First-principles data

* Zn4Cu2La3 (C2/m), shear strain of +3.6% between the [100] and [010] directions: HISS computed energy gap 0.00 eV
* NiTiSrAs2 (I-4m2), with the lattice vectors of SrVNiAs2: PBEsol+DMFT largest lasting magnetic moment of any d shell in the paramagnetic regime 0.085 μ_B, largest instantaneous d-shell magnetic moment 1.625 μ_B, quasiparticle mass enhancement 1/Z 1.280